polar orthorhombic (Pca21) ZrO2 with La on 12.5% of the cation sites and compensating vacancies on 3.12% of the O sites, with the dopants clustered on neighbouring sites (stress-free, Zr28La4O62 cell) was studied in DFT-r2SCAN (remark: not checked against measurements; the polar phase is strongly distorted), where its calculated band gap (counting any defect levels) equals 4.0 eV.

An ordered monolayer of the alkene C6H12 (Si-H* + R-CH=CH2 → Si-CH2CH2R*, R = butyl) on Si(111), with one H on each top Si atom (5.21 molecules per nm², 2 per cell) was studied in r2SCAN+rVV10 on rev-vdW-DF2 geometries (remark: not checked against measurements), where its grafting energy per molecule from the vapour onto the ungrafted surface (favourable when negative) equals -1.46 eV.

Within BEEF-vdW on rescaled rev-vdW-DF2 geometries, subsurface fluorine occupying an interstitial position in Si-terminated CoSi2(111) (F adlayer at 4.0 at./nm² (2 at./cell), most weakly held atom buried at its energetically preferred site no more than 2.58 Å down, rest of the layer still on the surface) (remark: the same calculation in rev-vdW-DF2 missed its lab check on pure metals; the thin clean slab is slightly more stable with its upper planes slid; metastable, as a structure with a displaced host atom lies lower) is found to have an energy relative to adsorbed F of 3.68 eV.

Within DFT-r2SCAN, the vacancy-vacancy pair (VLa–VO) in hexagonal La2O3 (q = -1, 4-fold coordinated O site, host O–La bond lengths 2.37–2.45 Å) (remark: such values missed their lab check) is found to have an initial-state chemical shift of the O 1s binding energy with respect to the defect-free host, averaged over 2 atoms located 2.9 Å from the center of the defect of -0.31 eV, an initial-state O 1s core-level binding energy shift relative to the pristine crystal, averaged over 2 atoms at 3.2 Å from the defect center (lower value of 2 inequivalent site types at that distance) of -0.48 eV, an initial-state O 1s core-level binding energy shift relative to the pristine crystal for an atom 3.2 Å from the defect center (higher value of 2 inequivalent site types at that distance) of -0.37 eV, an initial-state chemical shift of the O 1s binding energy with respect to the defect-free host, averaged over 2 atoms located 3.4 Å from the center of the defect of 0.03 eV, an O 1s initial-state CLS (binding-energy scale, perfect-crystal reference) of one atom at a distance of 3.5 Å from the defect centre of 0.11 eV and an O 1s initial-state CLS (binding-energy scale, perfect-crystal reference) of one atom at a distance of 4.1 Å from the defect centre of -0.12 eV.